{"formula": "KCaAs", "sg": "P4/nmm", "case": "(100) surface, 7.6 Å film", "xc": "HSE06", "calculated Eg [eV]": 1.30}
{"formula": "monoclinic Cd₂ZnWO₆(010) surface", "sg": "P2₁/c", "case": "d_slab = 8.2 Å", "xc": "HSE06", "calculated Eg [eV]": 3.52}
{"formula": "orthorhombic SrAgAl₂Si(010) surface", "sg": "Imm2", "case": "d_slab = 8.8 Å", "xc": "r²SCAN+SOC", "calculated Eg [eV]": 0.00}
{"formula": "tetragonal MoRu₂Si(110) surface", "sg": "P4/mmm", "case": "d_slab = 8.1 Å", "xc": "PBEsol", "calculated Eg [eV]": 0.00}
{"formula": "monoclinic In₃BiSb₂S₆", "sg": "Cm", "xc": "GW (G0W0@HSE06)", "calculated Eg [eV]": 0.89}
{"formula": "TiPt₂", "case": "film with its surfaces parallel to the (010) planes, ca. 8 Å thick, outermost platinum exchanged for palladium", "xc": "r2SCAN", "calculated Eg [eV]": 0.00}
{"formula": "Co2PtSi2", "sg": "P4/mbm", "case": "(100) surface, 13.2 Å film", "xc": "PBEsol", "calculated Eg [eV]": 0.00}
{"formula": "monoclinic InSbS₃", "sg": "Cm", "xc": "r²SCAN+D3(BJ)-ATM", "calculated Eg [eV]": 1.06}